Within MACE-MPA-0 (machine-learned potential), In3 Mn1 Ni2 (No. 123) is found to have a formation enthalpy of 0.00 eV atom⁻¹.